Simulation summary

According to DFT-r2SCAN, an In atom (with a share of the trapped electrons; neighbours O at 2.08, 2.14, 2.26, 2.31 and 2.51 Å; nearest metal Zn at 2.89 Å; 1.88 Å from the defect) at an O vacancy (charge 0; the missing O was bonded to 2 In and 2 Zn; nearest metals Zn at 1.5 Å, Zn at 1.9 Å, In at 1.9 Å, In at 2.4 Å and Ga at 3.5 Å) in a-InGaZnO$_4$ (cooling rate 270 K/ps) (remark: such values missed their lab check, which had only other elements; a learned potential made the glass) has a QCC C_Q for In-115 of 310 MHz and an asymmetry parameter η of the electric field gradient tensor of 0.65.